Calculated properties

PBE gives rhombohedral ordered KTa$_{0.5}$Nb$_{0.5}$O$_3$ [R3m] (+2.25% biaxial strain in the (0001) plane, other dimensions held) an average nearest-neighbor distance ⟨d$_{NN}$⟩ of 2.089 Å, a shortest O–neighbor distance in the first coordination shell of 1.908 Å and a longest O–neighbour distance in the first coordination sphere of 2.208 Å.